Calculated properties

r2SCAN+rVV10 run on AlEt3 adsorbed on amorphous HfO2 with 6.7 F per nm², coverage 0.84 per nm², intact (remark: one small patch, and a learned potential made the glass; the surface is metastable, as it has a lower form) finished: energy cost of deforming the surface to its adsorbed geometry = 0.58 eV, adsorbate distortion energy = 0.78 eV, adsorbate-surface interaction energy relative to the deformed fragments = -3.32 eV, E_ads,nl (nonlocal dispersion part of the adsorption energy) = -0.72 eV
r2SCAN+rVV10 run on Ti(NMe2)4 adsorbed on fluorinated bixbyite In2O3(111), with 3.4 bridging F per nm², coverage 0.56 per nm², intact (remark: a bond of the surface opens) finished: energy cost of deforming the surface to its adsorbed geometry = 1.30 eV, adsorbate distortion energy = 2.10 eV, adsorbate-surface interaction energy relative to the deformed fragments = -6.10 eV, E_ads,nl (nonlocal dispersion part of the adsorption energy) = -0.98 eV